{"compound": "hydroxylated rutile SnO2 (110) surface with terminal and bridging OH densities of 4.7 and 4.7 nm⁻² respectively", "system": "reaction O-H* + TiCl4 → O-TiCl3* + HCl (first ligand exchange), A = 1.29 nm² per surface cell", "method": "transition-state theory on RPBE//r2SCAN+rVV10", "remark": "r2SCAN+rVV10 missed its lab check on barriers; sensitive to the slab's thickness; the saddle may be that of another motion", "log10 of the rate of crossing the barrier in s⁻¹ (from the gas at 1 Torr, per free site, 100 °C)": -8.4, "log10 of the rate of crossing the barrier in s⁻¹ (from the gas at 1 Torr, per free site, 200 °C)": -6.1, "log10 of the rate of crossing the barrier in s⁻¹ (from the gas at 1 Torr, per free site, 300 °C)": -4.6, "log10 of the rate of crossing the barrier in s⁻¹ (from the gas at 1 Torr, per free site, 400 °C)": -3.5}
{"compound": "V_N near the Si3N4/GaN interface on the polar faces of GaN", "system": "depth 0.8 Å in GaN, interface 2 = N-polar (000-1) GaN meeting Si3N4, 3 Ga + 1 Si nearest neighbours", "method": "TASK", "remark": "one site in one model; not converged with the cell's size; the same calculation in HSE06 missed its lab check", "transition level above valence band of GaN (+1/-1) [eV]": 2.08, "transition level above valence band of GaN (-1/-2) [eV]": 2.81, "transition level above valence band of GaN (-2/-3) [eV]": 2.98}
{"compound": "non-crystalline In–Ga–Zn oxide with [In]:[Ga]:[Zn] = 4:1:1", "system": "In atom (bonded to 5 O and 1 H; to 6 O without the defect; 1.80 Å from the defect) at interstitial H (charge -1; as H on metal; nearest metals Zn at 1.7 Å, In at 1.8 Å, Ga at 2.8 Å, In at 3.3 Å and In at 3.4 Å)", "method": "r2SCAN meta-GGA", "remark": "not checked against measurements; a learned potential made the glass; usually not the lowest form at this charge; without the cell's charged background, about 0.2 eV higher per unit of positive charge; with the core hole its sign may differ", "initial-state In 1s binding-energy shift (relative to its element's mean in the defect-free film) [eV]": 0.06, "initial-state In 1s binding-energy shift (relative to the same atom without the defect) [eV]": 0.24}
{"compound": "O vacancy with added F near the Al2O3/GaN(0001) interface", "system": "1.1 Å from the Ga-face GaN (0001) interface (interface 1) into the amorphous Al2O3", "method": "HSE06 hybrid DFT", "remark": "one site in one model; one charge is only metastable; includes a wider rearrangement of the stack; this method missed its lab check", "transition level above valence band of GaN (+1/0) [eV]": 3.48}
{"compound": "α-quartz silica", "space_group": "P3_221", "system": "vacancy-carbon pair (VO–CSi), spin magnetic moments of 0 and 1 μB in charge states -2 and -3, respectively, metastable in charge state -2", "method": "DD-r2SCAN", "remark": "it has rearranged away from the named sites; an unsure charge correction; other motions may carry the capture; one vibration describes it poorly; from an extrapolated curve; such barriers missed their lab check, and real ones can be far lower", "Marcus capture barrier (hole capture at charge -3) [eV]": 2.05}
{"compound": "cubic Y2O3", "space_group": "Ia-3", "system": "vacancy of Y next to interstitial H, charge -2, C1 symmetry, local vibrational mode: the 2nd highest of 3 found about its light atoms, a bend or wag of H across its bond to O", "method": "RPBE at r2SCAN's lattice", "harmonic wavenumber [cm-1]": 829}
{"compound": "aqueous oxidation of the Si-Sb bond of SiH2(OH)-SbH2 (a cluster model of antimony-doped silicon) by peracetic acid", "system": "3 additional explicit water molecules, 1 M etchant, stepwise oxidation", "method": "ωB97M-V/SMD//B3LYP-D4", "remark": "this method missed its lab check", "electronic energy of the first transition state relative to the separated reactants (Si-O forms and H transfer) [kJ/mol]": 24.7, "electronic energy of the intermediate relative to the separated reactants (adduct) [kJ/mol]": 21.7, "electronic energy of the second transition state relative to the separated reactants (Sb-O forms, Si-Sb breaks, O-O breaks and 2 H transfers) [kJ/mol]": 32.7}
{"compound": "monoclinic hafnium oxide", "space_group": "P2_1/c", "system": "fluorine-niobium pair (F_i–Nb_Hf), charge -1, spin 1/2, about C1 symmetry, nucleus: O with 2 Hf at 2.04 to 2.05 Å and 1 Nb at 2.09 Å, 2.09 Å from the atom with the most spin", "method": "HSE06 hybrid DFT", "remark": "the sign means little, as η is near 1", "quadrupole coupling eQVzz/h of ¹⁷O [MHz]": 1.51, "field-gradient asymmetry η": 0.98}
{"compound": "C2H5 adsorbed on Ru(0001) precovered with 1.3 dmpd per nm²", "system": "1.59 nm² cell, dmpd: 2,4-dimethylpentadienyl", "method": "rev-vdW-DF2", "shortest bond from adsorbate C to surface Ru [Å]": 2.18, "shortest bond from adsorbate H to surface Ru [Å]": 1.91, "longest C-H bond length within the adsorbate [Å]": 1.17, "C-C bond length within the adsorbate [Å]": 1.54}
{"compound": "shorted MIM capacitor with a wurtzite GaN(0001) layer and SrVO3(001) electrodes (VO2 termination)", "system": "8-cation-layer film, SrVO3 (cubic perovskite) strained to the film lattice, abrupt monodomain model", "method": "PBEsol on r2SCAN+rVV10 geometries", "remark": "the same calculation in HSE06 missed its lab check; an electrode reconstructed; sensitive to spin; a band edge is near the Fermi level in r2SCAN+rVV10, so carriers may spill into the film; in GaN, electron barriers came out too high and hole barriers too low", "electron barrier (interface that the polarization points away from) [eV]": 1.21, "electron barrier (interface that the polarization points toward) [eV]": -0.26, "hole barrier (interface that the polarization points away from) [eV]": 0.72, "hole barrier (interface that the polarization points toward) [eV]": 2.18}
{"compound": "(2×1) dimer reconstruction of silicon (100) bearing one chemisorbed hydrogen atom on each dimer atom", "system": "reaction Si-H* + Zr(NMe2)4 → Si-NMe2* + ZrH(NMe2)3 (ligand's swap with surface hydrogen), in-plane supercell area of 1.18 nm²", "method": "r2SCAN+rVV10", "zero-point correction to the activation barrier (from the adsorbed state) [eV]": 0.00, "zero-point correction to the transition-state energy (relative to the separated reactants) [eV]": 0.01, "zero-point correction to the adsorption energy before reaction [eV]": 0.00, "zero-point correction to the reaction energy (from the separated reactants to the separated products) [eV]": -0.03}
{"compound": "La2O3(0001) (hexagonal, hydroxylated, 10.0 OH/nm²)", "system": "O atom (in C3H8AlO2; bonded to C and Al; accepting 2 H bonds from O) of the adsorbed product of the step O-AlMe(OiPr)* + H2O → O-Al(OH)(OiPr)* + CH4 (earlier: AlMe2(OiPr) monomer binds at O-H and loses Me as CH4), coverage 0.83 × 10¹⁴ cm⁻²", "method": "r2SCAN ΔSCF on r2SCAN+rVV10 geometries", "remark": "not checked against measurements; one of several forms of this termination; the surface is metastable, as it has a lower form; the product may have lower forms", "initial-state part of the O 1s shift (relative to O bonded to C and Al in gaseous AlMe2(OiPr)) [eV]": -0.57}
{"compound": "one Re atom on free-standing monolayer 1H-MoSe2 with O in place of one Se of the upper face", "method": "HSE06+rVV10 on r2SCAN+rVV10 geometries", "remark": "not checked against measurements; a trap on the path costs more to leave; leaving the opening costs more", "barrier to pass through the sheet from where it lands (from above) [eV]": 0.26, "barrier to pass through the sheet from where it lands (from below) [eV]": 1.91}
{"compound": "non-crystalline In–Ga–Zn oxide with [In]:[Ga]:[Zn] = 2:1:2", "system": "O atom (bonded to 2 In and 2 Zn; 3.34 Å from the defect) at interstitial H (charge +1; as a hydroxyl; nearest metals Zn at 2.4 Å, In at 2.7 Å, In at 2.7 Å, In at 2.8 Å and Zn at 2.9 Å)", "method": "r2SCAN meta-GGA", "remark": "such values missed their lab check; a learned potential made the glass", "quadrupole coupling C_Q of ¹⁷O [MHz]": 2.26, "field-gradient asymmetry η": 0.55}
{"compound": "wurtzite AlN", "space_group": "P63mc", "system": "Y on Al's site next to Zn on Al's site, charge 0, spin 1/2, about Cs symmetry, nucleus: N with 4 Al at 1.89 to 1.90 Å, 2.99 Å from the atom with the most spin, mean of 2 alike", "method": "HSE06 hybrid DFT", "principal ¹⁴N hyperfine value (smallest in size) [MHz]": 0.28, "principal ¹⁴N hyperfine value (middle in size) [MHz]": 0.30, "principal ¹⁴N hyperfine value (largest in size) [MHz]": 3.97, "core-polarization part of the isotropic ¹⁴N hyperfine coupling [MHz]": -1.09}
{"compound": "OH-terminated α-Al2O3(0001) with 15.3 bridging OH nm⁻²", "system": "band of the bend of OH bonded to two Al (mixed with the bend of OH bonded to two Al and Ru; the lower in wavenumber of 2 such; one mode per cell) at the reacting site after the step O-H* + RuCp2 → O-Ru(C5H5)* + CpH, in-plane cell area of 1.4 nm²", "method": "DFT (PBEsol)", "remark": "such values missed their lab check in r2SCAN+rVV10; the product may have lower forms; less sure, as it couples to atoms that were held", "harmonic wavenumber [cm-1]": 620}
{"compound": "bare (110)-oriented Mo", "system": "band of the rock of CH2 bonded to C and two Mo (mixed with the twist of CH2 bonded to C and two Mo; one mode per cell) at the reacting site after the step Et* → CH2=CH2* + H* (earlier: Et is adsorbed alone), in-plane cell area of 1.1 nm²", "method": "rev-vdW-DF2", "remark": "such values missed their lab check in r2SCAN+rVV10; the product may have lower forms", "harmonic wavenumber [cm-1]": 581}
{"compound": "initially bare m-ZrO2(-111) after adsorption of 3.0 HCl/nm²", "system": "removal of one surface atom as H2O(g), surface area of 1.33 nm² per cell", "method": "rev-vdW-DF2//r2SCAN+rVV10", "remark": "not checked against measurements; a rebuilt layer, which a real surface needn't reach; an upper bound", "removal energy (at the easiest site found, with any ligands taken from the surface) [eV]": 1.20}
{"compound": "ligand-exchange pathway from Co(CH2CHCH2)(CO)3 + Al(C2H5)3 to Co(C2H5)(CO)3 + Al(CH2CHCH2)(C2H5)2 in the gas phase", "method": "PW6B95-D3(BJ)//ωB97X-D3(BJ)", "remark": "not checked against measurements; a lower saddle may exist", "transition-state enthalpy at 298 K (relative to the separated reactants, singlet path, step 1 of 2) [kJ/mol]": 41.8}
{"compound": "amorphous ternary oxide containing indium and zinc in a mole ratio of 1 to 3", "system": "O atom (bonded to 1 In and 3 Zn; 2.96 Å from the defect) at an O vacancy holding one H (charge +1; as H on metal; the missing O was bonded to 4 Zn; nearest metals Zn at 1.9 Å, Zn at 2.0 Å, Zn at 2.1 Å, Zn at 2.7 Å and Zn at 3.4 Å)", "method": "r2SCAN meta-GGA", "remark": "such values missed their lab check; a learned potential made the glass", "quadrupole coupling C_Q of ¹⁷O [MHz]": -1.92, "field-gradient asymmetry η": 0.43}
{"compound": "V_O defect in amorphous In-Y oxide, In/Y = 5/1", "system": "site mean", "method": "HSE06 + transition-state theory with r2SCAN prefactors", "remark": "a learned potential made the glass; not checked against measurements", "log10 of the lowest-barrier hop's rate per second (charge +2, the vacancy moves, at 100 °C)": 4.0, "log10 of the lowest-barrier hop's rate per second (charge +2, the vacancy moves, at 250 °C)": 6.6, "log10 of the lowest-barrier hop's rate per second (charge +2, the vacancy moves, at 400 °C)": 8.0}
{"compound": "3C-silicon carbide", "space_group": "F-43m", "system": "interstitial molybdenum (Mo_i) diffusion, path: the lowest for long-range travel, charge 0", "method": "r2SCAN meta-GGA", "remark": "not checked against measurements", "migration barrier [eV]": 2.39, "migration volume (positive if pressure raises the barrier) [Å³]": 0.8, "slope of the migration barrier with tensile biaxial strain in the (001) plane (minimum over orientations) [meV/%]": -26, "slope of the migration barrier with tensile biaxial strain in the (001) plane (maximum over orientations) [meV/%]": 7, "slope of the migration barrier with tensile strain under uniaxial stress along [110] (minimum over orientations) [meV/%]": -77, "slope of the migration barrier with tensile strain under uniaxial stress along [110] (maximum over orientations) [meV/%]": 49}
{"compound": "bare Rh(111)", "system": "loss peak (mostly the symmetric C-H stretch of CH3 bonded to Al and Rh) in the infrared difference spectrum (after less before, reacting groups only, field normal to the surface, 20 cm-1 line width) of the step Cl* + AlMe2* → AlMe2Cl (earlier: AlMe2Cl monomer dissociates at its bond to Cl), 1.0 nm² cell", "method": "r2SCAN+rVV10", "remark": "not checked against measurements; the product may have lower forms", "infrared intensity lost (per cell, as that of one line of the same height) [km/mol]": 2.7}
{"compound": "wurtzite AlN with Mg on 8.33% of the cation sites and Hf on 8.33% of the cation sites", "system": "(0001) film at -3% biaxial strain, one quasi-random Al40Mg4Hf4N48 cell, lowest unconstrained path found for polarization reversal in 48 formula units", "method": "r2SCAN+rVV10", "volume per cation site (at the transition state) [Å³]": 21.39, "c/a ratio (at the transition state)": 1.697, "computed band gap (at the transition state) [eV]": 2.69}